Calculated properties

[DFT (r2SCAN)] amorphous InGaZnO4, O atom (bonded to 2 In and 1 Ga; 3.82 Å from the defect) at an O vacancy holding one H (charge +1; as H on metal; the missing O was bonded to 3 In; nearest metals In at 2.0 Å, In at 2.1 Å, In at 2.3 Å, Zn at 3.1 Å and In at 3.1 Å) (remark: not checked against measurements; a learned potential made the glass; without the cell's charged background, about 0.2 eV higher per unit of positive charge; with the core hole its sign may differ): initial-state O 1s binding-energy shift (relative to its element's mean in the defect-free film) = -0.08 eV, initial-state O 1s binding-energy shift (relative to the same atom without the defect) = -0.28 eV
[r²SCAN+rVV10//rev-vdW-DF2] reaction [CH3][N]1[Si]2[N]([CH3])[C]12[CH3]* → cyclo[C(CH3)N(CH3)SiN(CH3)]* on Ir(111) (remark: the same calculation in rev-vdW-DF2 missed its lab check; an earlier saddle may be higher; further bonds break past the saddle): activation barrier from the adsorbed reactant = 1.07 eV
[DFT (r2SCAN)] cubic AlNi in #221, in shear on (110) along [1-11], other stresses relaxed: volume change (at 21% shear strain) = 1.0 %, volume change (at 24.5% shear strain) = 1.2 %, volume change (at 28% shear strain) = 1.4 %, volume change (at 28.9% shear strain) = 1.5 %, volume change (at 29.8% shear strain) = 1.5 %, volume change (at 31.5% shear strain) = 1.7 %
[B2GP-PLYP-D3(BJ)//ωB97X-D3(BJ)] dissociative electron attachment to gas-phase CF3CF2CHF2 producing C2F5⁻ and CHF2, parent molecule: 1,1,1,2,2,3,3-heptafluoropropane (remark: not checked against measurements): thermochemical threshold energy at 0 K = 1.97 eV
[DFT (r2SCAN)] the midpoint of the slip by 1/6[11-2] on (111) in a random fcc Cu0.5Pt0.5 alloy, without segregation (remark: rough): expansion normal to the fault = 0.06 Å
[LAK] orthorhombic In4PtSr in #63, r2SCAN structure, axes a < c < b: ballistic conductance per area (across the (001) plane) = 0.396 ×10¹⁵ S/m², ballistic conductance per area (across the (100) plane) = 0.492 ×10¹⁵ S/m², ballistic conductance per area (across the (010) plane) = 0.311 ×10¹⁵ S/m², ballistic conductance per area (across the (110) plane) = 0.481 ×10¹⁵ S/m², ballistic conductance per area (across the (101) plane) = 0.470 ×10¹⁵ S/m², ballistic conductance per area (across the (011) plane) = 0.397 ×10¹⁵ S/m²
[r²SCAN + harmonic transition-state theory] cubic TaC in #225, N hopping between interstitial positions (remark: not checked against measurements; most of the impurity would be trapped at vacancies, so a measured diffusivity would be lower): log10 of the diffusivity in m²/s (100 °C) = -21.1, log10 of the diffusivity in m²/s (400 °C) = -14.7, log10 of the diffusivity in m²/s (800 °C) = -11.6, activation energy of diffusion (Arrhenius slope at 400 °C) = 1.08 eV, log10 of the diffusion prefactor D0 in m²/s (400 °C) = -6.6
[B2GP-PLYP-D3(BJ)//ωB97X-D3(BJ)] gaseous CF3CHO, name: trifluoroacetaldehyde (remark: not checked against measurements): anion vertical detachment energy = 1.05 eV
[RPBE//r²SCAN+rVV10] Si(111)-H surface (one H on each top Si atom) at an adsorbed HCl coverage of 2.6 per nm², 1.15 nm² cell (remark: a rebuilt layer, which a real surface needn't reach; r2SCAN+rVV10 missed its lab check on level shifts): shift of the vacuum level from the unmodified surface (against the potential deep in the slab) = 0.38 eV
[DFT (r2SCAN)] Si(001)/Si2N2O interface, Si dangling bond (backed by three Si, a centre of the Pb family) with added H near the interface, 0.9 Å into the Si from interface 1 (remark: one site in one model; shallow levels aren't counted; a lower structure may be missing): stable charge across the gap of Si = 0.00 e
[HSE06 on r²SCAN geometries] amorphous indium-zinc oxide (1:1 In:Zn), O atom (bonded to 2 In and 2 Zn; 3.52 Å from the defect) at interstitial H (charge -1; as a hydroxyl; nearest metals Zn at 2.0 Å, In at 2.4 Å, In at 2.7 Å, In at 2.7 Å and In at 3.0 Å) (remark: such values missed their lab check; a learned potential made the glass; metals trap two of the electrons, and in HSE06 such forms are almost never as stable as charge +1): quadrupole coupling C_Q of ¹⁷O = -2.05 MHz
[DFT (r2SCAN)] amorphous indium-gallium oxide (2:1 In:Ga), Ga atom (bonded to 6 O at 1.94 to 2.11 Å), defect-free, quenched sample 2 (remark: such values missed their lab check; a learned potential made the glass): quadrupole coupling C_Q of ⁷¹Ga = 17.4 MHz, field-gradient asymmetry η = 0.64